Computed values

Compound & System & Theory & Interatomic distance r(Si-As) for the bond to the departing group [Å] & Imaginary frequency magnitude [cm⁻¹] \\
\hline
second transition state in the aqueous oxidation of the Si-As bond of SiH2(OH)-AsH2 (a cluster model of arsenic-doped silicon) by H2O2 with HCl & 3 further explicit waters, etchant at 1 mol/L, its parts already together, multistep oxidation; at this point: H transfer & B3LYP-D4/C-PCM & 2.395 & 485 \\